Computed values

With hybrid DFT (HSE06), we obtain for Ir on Ga's site in wurtzite GaN in P63mc (charge -1, spin 3/2, about C3v symmetry, nucleus: Ga with 4 N at 1.93 to 1.95 Å, 6.38 Å from the atom with the most spin, mean of 6 alike) (remark: the isotropic part lacks core polarization) a ⁶⁹Ga A-tensor eigenvalue of least magnitude of 2.18 MHz, a ⁶⁹Ga A-tensor eigenvalue of intermediate magnitude of 2.23 MHz and a ⁶⁹Ga A-tensor eigenvalue of largest magnitude of 2.66 MHz.
With hybrid DFT (HSE06), we obtain for a carbon–vacancy defect pair (C(As)–V(As)) in zinc-blende gallium arsenide in F-43m, no. 216 (charge -1, spin 1/2, about C1 symmetry, nucleus: Ga with 4 As at 2.45 to 2.48 Å, 4.09 Å from the atom with the most spin) (remark: this charge is never the stable one; the isotropic part lacks core polarization) a ⁶⁹Ga A-tensor eigenvalue of least magnitude of 155 MHz, a ⁶⁹Ga A-tensor eigenvalue of intermediate magnitude of 157 MHz and a ⁶⁹Ga A-tensor eigenvalue of largest magnitude of 174 MHz.
With hybrid DFT (HSE06), we obtain for a beryllium–lithium defect pair (Be(Ga)–Li(Ga)) in monoclinic gallium oxide (charge 0, spin 1/2, on the Ga site with 4 O at a mean 1.84 Å and the Ga site with 4 O at a mean 1.84 Å, about C1 symmetry, nucleus: Ga with 4 O at 1.82 to 1.87 Å, 1.87 Å from the atom with the most spin) (remark: the isotropic part lacks core polarization) a ⁶⁹Ga A-tensor eigenvalue of least magnitude of -71.7 MHz, a ⁶⁹Ga A-tensor eigenvalue of intermediate magnitude of -74.5 MHz and a ⁶⁹Ga A-tensor eigenvalue of largest magnitude of -75.9 MHz.
Calculations on Si on Ga's site next to a vacancy of P in zinc-blende GaP in F-43m (charge -1, spin 1/2, about C1 symmetry, nucleus: Ga with 4 P at 2.36 to 2.37 Å, 3.99 Å from the atom with the most spin) with hybrid DFT (HSE06) (remark: a lower, rearranged state exists; the isotropic part lacks core polarization) yield a ⁶⁹Ga A-tensor eigenvalue of least magnitude of 114 MHz, a ⁶⁹Ga A-tensor eigenvalue of intermediate magnitude of 116 MHz and a ⁶⁹Ga A-tensor eigenvalue of largest magnitude of 134 MHz.